At the BEEF-vdW level, an Al-on-Co substitution in tetragonal Sr2CoO2Cl2 (space group I4/mmm) (1 in 5) shows an electronic DOS in a window of about ±0.4 eV centered on the Fermi energy of 0.243 states/eV per atom, a spin polarisation of the electronic states near the Fermi level of -70.56 %, a net spin magnetization integrated over the cell of 9.211 μB and a maximum site-projected spin moment of 2.085 μB. According to LDA, a neutral Ni-site vacancy (13-fold site) in tetragonal Ni6In2C (space group P4/mmm) (36-atom cell) has an electronic DOS in a window of about ±0.4 eV centered on the Fermi energy of 0.659 states/eV per atom. At the r2SCAN level, a neutral Sc-on-Cu antisite in Sc2ZrNiCu2Al3 (space group Amm2) (36-atom cell) shows an electronic DOS in a window of about ±0.4 eV centered on the Fermi energy of 0.648 states/eV per atom. At the LDA level, a Se-on-P substitution in rhombohedral Zr5P2S4 (space group R-3m) (1 in 6) shows an electronic DOS in a window of about ±0.4 eV centered on the Fermi energy of 0.368 states/eV per atom. According to BEEF-vdW, monoclinic Hf6Zr2C4N (space group C2/m) (remark: doubtful: the average over energy may be far from the value at the Fermi level itself, and can even change the other way) has an electronic DOS in a window of about ±0.4 eV centered on the Fermi energy of 0.364 states/eV per atom. According to HSE06, a neutral C-site vacancy (site 2 of 3) in monoclinic Hf6C5O (space group C2/m) (36-atom cell) has an electronic DOS in a window of about ±0.4 eV centered on the Fermi energy of 0.169 states/eV per atom. According to mBEEF, a neutral Mo-site vacancy (site 1 of 4) in tetragonal ordered W0.125Mo0.875 (space group P4/mmm) (32-atom cell) (remark: doubtful) has an electronic DOS in a window of about ±0.4 eV centered on the Fermi energy of 0.584 states/eV per atom. At the r2SCAN+D3(BJ)+SOC level, cubic CaPtSi (space group P2_13) shows an electronic DOS in a window of about ±0.4 eV centered on the Fermi energy of 0.242 states/eV per atom. At the HSE12s level, a neutral N-site vacancy in rhombohedral Ta5NbN3 (space group R3) (36-atom cell) shows an electronic DOS in a window of about ±0.4 eV centered on the Fermi energy of 0.376 states/eV per atom. According to HSE06, a Pd-on-Ru substitution in tetragonal Mg2RuPt9 (space group P4/mmm) (1 in 4) has an electronic DOS in a window of about ±0.4 eV centered on the Fermi energy of 0.665 states/eV per atom. According to PBEsol, a K-on-Ba substitution in tetragonal BaAg6P2 (space group P4/mmm) (1 in 4) has an electronic DOS in a window of about ±0.4 eV centered on the Fermi energy of 0.318 states/eV per atom. According to r2SCAN+SOC, a neutral Ti-on-W antisite (site 1 of 3) in orthorhombic TiTa6W5 (space group Immm) (24-atom cell) has an electronic DOS in a window of about ±0.4 eV centered on the Fermi energy of 0.930 states/eV per atom.